Calculated properties

Compound, System, Functional, Remark, Result
H2Se on trimethylsilylated α-cristobalite SiO2(101) (2.4 OSiMe3 and 2.4 OH per nm²), "adsorbed without dissociation, 0.61/nm²", r2SCAN+rVV10, one of several forms of this termination, "shortest hydrogen bond (O-H···Se, from the surface's H to the acceptor) 2.48 Å; largest change in Se-H bond length on adsorption 0.006 Å"
"Pca2₁ ZrO2 with 6.25% Gd on cation sites, compensated by vacancies on 1.56% of O sites", "(001) layer under equibiaxial strain of +3%, one Zr30Gd2O63 special quasi-random cell, domain-wall-free switching through Pbcm with oxygen displaced across the cation layers", DFT (r2SCAN), the same calculation in r2SCAN+rVV10 missed its lab check; real films switch at far lower fields, intrinsic coercive field from the path's steepest slope (forward) 16.1 MV/cm; intrinsic coercive field from the path's steepest slope (backward) 15.2 MV/cm
the gas-phase reaction SeH(OtBu) → Se + tBuOH, -, ωB97M(2)//PBE0-D3(BJ), not checked against measurements, reaction enthalpy at 298 K 97.1 kJ/mol
polar orthorhombic (Pca21) Hf0.5Zr0.5O2 with Fe on 6.25% of the cation sites and compensating vacancies on 1.56% of the O sites, "stress-free, one quasi-random Hf15Zr15Fe2O63 cell", r2SCAN+rVV10, -, mean Bader charge of Fe 1.86 e; mean Bader charge of Hf 2.73 e; mean Bader charge of Zr 2.69 e; mean Bader charge of O -1.35 e